{"compound": "MoOCl4/SiH4 thermal ALD process for Mo on Mo(321)", "system": "doses: 10 Pa for 2 s then 100 Pa for 10 s, with 5 s purges", "method": "a mean-field microkinetic model on RPBE//rev-vdW-DF2 (worse than guessing on published processes)", "remark": "this model missed its lab check; every site acts as a step edge in the model; saturation is unsure, as dense layers rebuild the surface; etching; that may be false, as this functional puts deposition too far uphill; etching may be this functional's error", "net growth per cycle (GPC) of Mo at 400 °C [atoms/nm²]": -32000}